The (001) surface of B20 CoSi (P213) (13.2 Å film) was studied in LDA (remark: doubtful: it includes the strain energy of another functional's geometry), where its surface energy γ equals 2.38 J/m^2.

Within PBEsol, CdMg3O4 (Pm) is found to have an a of 5.293 Å, a lattice parameter b of 3.333 Å and a cell length c of 5.852 Å.

AlScIn2O6 (P-6m2, hexagonal) was studied in PBEsol, where its a equals 3.362 Å and its cell length c equals 12.14 Å.

A neutral Te interstitial in ZrSiTe (P4/nmm) (24-atom cell, from the pure elements) was studied in PBEsol, where its E_f equals 4.11 eV.